DFT results

Within transition-state theory with Eckart tunneling on PBE0-D3(BJ)//ωB97X-D3(BJ), PtCl2(CO)2 + CH3OH → Pt(CH3O)Cl(CO)2 + HCl (gas-phase protonolysis) (remark: the same calculation in ωB97M-V missed its lab check on rates; one step's saddle wasn't found in DFT) is found to have a log10 of the high-pressure-limit rate constant (cm³ molecule⁻¹ s⁻¹) at 100 °C of -28.6, a log10 of the high-pressure-limit rate constant (cm³ molecule⁻¹ s⁻¹) at 200 °C of -25.6, a log10 of the high-pressure-limit rate constant (cm³ molecule⁻¹ s⁻¹) at 300 °C of -23.6 and a log10 of the high-pressure-limit rate constant (cm³ molecule⁻¹ s⁻¹) at 400 °C of -22.2.
An O atom (bonded to 2 In and 1 Ga; to 1 In and 2 Ga without the defect; 3.39 Å from the defect) at interstitial H (charge -1; as a hydroxyl; nearest metals Ga at 2.4 Å, Ga at 2.4 Å, Ga at 2.6 Å, In at 2.9 Å and In at 3.1 Å) in a-InGaO (In:Ga = 1:1) was studied in r2SCAN (remark: such values missed their lab check; a learned potential made the glass; it may ionize in a larger cell; metals trap two of the electrons, and in HSE06 such forms are almost never as stable as charge +1; includes a lasting rearrangement of the glass), where its C_Q(¹⁷O) equals 4.36 MHz and its asymmetry η<sub>Q</sub> of the quadrupole coupling tensor equals 0.31.
polar orthorhombic (Pca21) HfO2 with Sr on 3.12% of the cation sites and compensating vacancies on 1.56% of the O sites ((001) film at +3% biaxial strain, one quasi-random Hf31SrO63 cell, single domain, axis 1 the long one and 3 along the polarization as counted from fluorite) was studied in PBEsol (remark: not checked against measurements), where its e<sub>33</sub> equals -2.83 C/m², its e<sub>31</sub> equals -4.87 C/m², its e<sub>32</sub> equals -2.77 C/m², its e<sub>15</sub> equals -0.89 C/m² and its e<sub>24</sub> equals 0.18 C/m².
CH<sub>3</sub>NH<sub>2</sub> adsorbed on the Ru(10-11) surface was studied in detailed balance with unit sticking on r2SCAN+rVV10//rev-vdW-DF2 (remark: the same calculation in rev-vdW-DF2 missed its lab check on binding energies), where its log10(k<sub>des</sub>/s⁻¹) at 200 °C equals 0.7, its log10(k<sub>des</sub>/s⁻¹) at 300 °C equals 3.3 and its log10(k<sub>des</sub>/s⁻¹) at 400 °C equals 5.2.
Within r2SCAN+rVV10, the reaction GeH3* → GeH2* + H* (decomposition of an adsorbed fragment; the group's H moves to a surface Si atom that is three or more bonds from its site, and its Ge atom bonds to a surface P atom that is two bonds from its site) at the two atoms of one dimer (Si-GeH3 and Si-H) on otherwise bare Si(001)-2×1 with one P atom in the nearest like top site that isn't bonded to the site (2.36 nm² slab cell) (remark: this method missed its lab check on barriers; a bare dimer is flat rather than buckled in some state; a spin crossing wasn't calculated; a structure isn't fully relaxed) is found to have an activation energy of 0.62 eV and a reverse activation energy of 0.83 eV.
A surface O atom (bonded to 2 La, and to Hf of the adsorbate; 0.9 Å above the adsorbate-free surface's top heavy atom) beside the adsorbed product of the step HfCl4 → HfCl3* + Cl* on clean (0001) surface of hexagonal La<sub>2</sub>O<sub>3</sub> (θ = 0.83 nm⁻²) was studied in r2SCAN on r2SCAN+rVV10 geometries (remark: the product may have lower forms), where its O Bader charge (ground state) equals -1.29 e.
the product complex of the gas-phase reaction WF6 + Si(NH2)3 → WF5 + SiF(NH2)3 (doublet; second reactant: a molecular model of a K centre, which is a threefold Si with an unpaired electron; surface modeled: silicon nitride) was studied in PW6B95-D3(BJ)//ωB97X-D3(BJ) (remark: not checked against measurements; strong spin-orbit coupling is left out), where its 298 K enthalpy referenced to the isolated reactants equals -329.5 kJ mol⁻¹.
Within r2SCAN + Boltzmann transport, RhTi<sub>2</sub> (#139) (remark: this method missed its lab check) is found to have an electron-phonon resistivity at 673 K along [100] of 20.7 μΩ cm, a phonon-limited electrical resistivity along c at 673 K of 40.6 μΩ cm and a direction-averaged phonon-limited resistivity at 673 K of 24.7 μΩ cm.